{"formula": "K2HfH6", "sg": "P-62m", "xc": "GGA-PBEsol", "reciprocal of the direction-averaged inverse hole effective mass [mₑ]": 2.561, "G_H [GPa]": 24.98, "aggregate Young's modulus Y (VRH) [GPa]": 61.87, "single-crystal elastic constant C11 [GPa]": 70.21, "single-crystal elastic constant C12 [GPa]": 23.95}
{"formula": "Rb2SCl4I2", "sg": "I4/mmm", "xc": "r2SCAN+D4", "reciprocal of the direction-averaged inverse hole effective mass [mₑ]": 0.233}
{"formula": "CaSr₂Se₃", "sg": "P3̄m1", "xc": "LDA", "reciprocal of the direction-averaged inverse hole effective mass [mₑ]": 0.381, "G_H [GPa]": 32.79, "aggregate Young's modulus Y (VRH) [GPa]": 81.33, "single-crystal elastic constant C11 [GPa]": 92.80, "single-crystal elastic constant C12 [GPa]": 26.99}
{"formula": "Ca2Al2S5", "sg": "Ima2", "xc": "MS-B86bl", "remark": "doubtful", "reciprocal of the direction-averaged inverse hole effective mass [mₑ]": 0.681}
{"formula": "Fe4AsP3Te4", "sg": "P1", "xc": "GGA-PBEsol", "remark": "doubtful", "reciprocal of the direction-averaged inverse hole effective mass [mₑ]": 1.121}
{"formula": "ordered Rb₀.₅Na₀.₅LiS", "sg": "P4mm", "xc": "LDA", "reciprocal of the direction-averaged inverse hole effective mass [mₑ]": 1.019}
{"formula": "TaSrNO₂", "sg": "I4cm", "xc": "r²SCAN", "reciprocal of the direction-averaged inverse hole effective mass [mₑ]": 0.504, "highest phonon frequency at q = 0 for the cell used in the calculation [1/cm]": 935.1}
{"formula": "ScAsO₄ (scandium arsenate)", "sg": "Pbcn", "xc": "HISS", "reciprocal of the direction-averaged inverse hole effective mass [mₑ]": 4.693}
{"formula": "ordered Cs₀.₅Rb₀.₅LaO₂", "sg": "P6̄m2", "xc": "MS-PBEl", "remark": "doubtful", "reciprocal of the direction-averaged inverse hole effective mass [mₑ]": 1.732}
{"formula": "AlAuHf", "sg": "F4̄3m", "xc": "mTASK", "reciprocal of the direction-averaged inverse hole effective mass [mₑ]": 0.839}
{"formula": "SnNa₂Cl₄F₂", "sg": "C2/m", "xc": "GGA-PBEsol", "remark": "doubtful", "reciprocal of the direction-averaged inverse hole effective mass [mₑ]": 2.141}
{"formula": "Zn₂BaCs₂Se₃S", "sg": "Cm", "xc": "PBEsol+D3(BJ)", "remark": "doubtful", "reciprocal of the direction-averaged inverse hole effective mass [mₑ]": 0.727}